Calculated properties

Pb₈Ti₁₅TcO₃₉N (Cm, monoclinic), gap: HSE06, wavelength: 589, thickness: 500 by an independent-particle absorption spectrum with spin-orbit coupling (r2SCAN, with HSE06's shift) => calculated optical absorption edge minus bandgap (with SOC) 0.01 eV, SOC-included refractive index at a wavelength of 589 nm 2.28, Δn (589 nm, with SOC) 0.109